Computed values

Calculations on IrNbB in Pnma with PBE yield a magnetic moment of 0.00 μ_B/atom. Calculations on CaTl2 in P63/mmc with r2SCAN+rVV10 yield a magnetic moment of 0.00 μ_B/atom. Calculations on SmOAt in P4/nmm with r2SCAN+rVV10 (remark: 4f moments left out) yield a magnetic moment of 0.00 μ_B/atom. Calculations on Yb2AlGe2 in P4/mbm with r2SCAN yield a magnetic moment of 0.00 μ_B/atom. Calculations on NbC in R-3m with r2SCAN yield a magnetic moment of 0.00 μ_B/atom. With r2SCAN+rVV10, we obtain for CaRbI$_3$ in Pnma a magnetic moment of 0.00 μ_B/atom. With r2SCAN, we obtain for NbSr$_3$Sb$_3$O in Pnma a magnetic moment of 0.00 μ_B/atom. Calculations on epsilon-NiIn in P6/mmm with r2SCAN+rVV10 yield a magnetic moment of 0.00 μ_B/atom. With r2SCAN, we obtain for ZnAuLi$_6$ in Fm-3m a magnetic moment of 0.00 μ_B/atom. With r2SCAN, we obtain for AcAlGe2 in P-3m1 a magnetic moment of 0.00 μ_B/atom. Calculations on InBr in Fm-3m with r2SCAN yield a magnetic moment of 0.00 μ_B/atom. With vdW-DF-cx, we obtain for PdTe$_2$ in P-3m1 a magnetic moment of 0.00 μ_B/atom. Calculations on BiAgK$_2$ in Cmcm with HSE06 yield a magnetic moment of 0.00 μ_B/atom. Calculations on Zn2Sn2SbP3 in Pmm2 with r2SCAN+rVV10 yield a magnetic moment of 0.00 μ_B/atom. Calculations on ZrHfGeBr$_2$ in P3m1 with r2SCAN+rVV10 yield a magnetic moment of 0.00 μ_B/atom. Calculations on GaAcO$_3$ in R-3c with HSE06 yield a magnetic moment of 0.00 μ_B/atom.